Simulation summary

zinc-blende GeSi in F-43m, (211) surface / r²SCAN (remark: may be polar) / surface formation energy: 1.41 J/m²
monoclinic PbBiVO<sub>5</sub> (110) in C2/m / r²SCAN / surface formation energy: 0.34 J/m²
orthorhombic Sc<sub>5</sub>Pd<sub>4</sub>Si<sub>6</sub> (012) in Immm / r2SCAN+rVV10 / surface formation energy: 1.83 J/m²
orthorhombic Zn<sub>2</sub>PtO<sub>4</sub> (100) in Imma / r2SCAN+rVV10 / surface formation energy: 1.69 J/m²
V5GeB2 in I4/mcm, (103) surface / r2SCAN+rVV10 / surface formation energy: 3.44 J/m²
rhombohedral Dy<sub>2</sub>Fe<sub>14</sub>Al<sub>3</sub> (10-10) in R-3m / r²SCAN / surface formation energy: 1.95 J/m²
monoclinic AgAl<sub>3</sub>As<sub>2</sub>Te<sub>2</sub> (010) in Cm / r²SCAN / surface formation energy: 0.48 J/m²
Tb7Cu2Te2 in Imm2, (013) surface / r²SCAN / surface formation energy: 0.89 J/m²
rhombohedral NaMg<sub>4</sub>P<sub>3</sub> (0001) in R-3m / r2SCAN+rVV10 / surface formation energy: 0.52 J/m²
tetragonal HgIn<sub>2</sub>GeAs<sub>4</sub> (103) in I-42m / r2SCAN+rVV10 / surface formation energy: 0.68 J/m²
tetragonal OsGa<sub>3</sub> (111) in P4<sub>2</sub>/mnm / r²SCAN / surface formation energy: 1.43 J/m²
tetragonal CuIn<sub>3</sub>P<sub>2</sub>Te<sub>2</sub> (001) in P-4m2 / r2SCAN+rVV10 (remark: may be polar) / surface formation energy: 1.03 J/m²